Calculated properties

Nb12CuSn3 [No. 47] / r2SCAN / imaginary dielectric function ε2 (interband only) at 3 eV 19 / imaginary dielectric function ε2 (interband only) at 5 eV 9.8
Ti5Ni4P4 [No. 87] / r2SCAN / imaginary dielectric function ε2 (interband only) at 0.5 eV 69 / imaginary dielectric function ε2 (interband only) at 0.75 eV 42 / imaginary dielectric function ε2 (interband only) at 1 eV 33 / imaginary dielectric function ε2 (interband only) at 1.25 eV 29 / imaginary dielectric function ε2 (interband only) at 1.5 eV 22 / imaginary dielectric function ε2 (interband only) at 2 eV 17